At the r2SCAN level, the point defect Va_Ag⁰ in Ag₂CaGe₂ (space group I4/mmm) (25-atom cell, from the pure elements) shows a formation energy E_f of 0.86 eV.